Calculations on Ga2CO (No. 187) with MACE-MPA-0 (machine-learned potential) yield a stiffness matrix element C44 of 80.93 GPa, a ν (Hill average) of 0.352, a longitudinal wave velocity of the polycrystalline aggregate of 6.451 km/s, a shear sound speed (polycrystalline) of 3.081 km/s and a θD from elastic constants of 446.8 K. Calculations on HfTi3N4 (No. 12) (+3% equibiaxial strain in (001)) with r2SCAN yield a mean density of states in a window of roughly ±0.2 eV centred on EF of 0.453 states/eV per atom, a strain energy per atom of 30.48 meV/atom and a mean in-plane stress (negative in compression) of 15.51 GPa. With r2SCAN, we obtain for Hf2TiSe6 (P-3m1) (remark: doubtful: it includes the strain energy of another functional's geometry) a formation energy from the elements of -1.45 eV atom⁻¹. Calculations on Nb2CrFe (No. 123) with SevenNet-0 (machine-learned potential) (remark: without LO-TO splitting) yield a top zone-centre optical mode of 254 1/cm.